compound	symmetry	system	functional	1D u_rms (Cs, 298 K, PBEsol) [Å]
CsCaLaTe3	Cmcm	element: Cs	PBEsol, harmonic	0.249
Cs3NaTe2	Cmcm	element: Cs	PBEsol, harmonic	0.198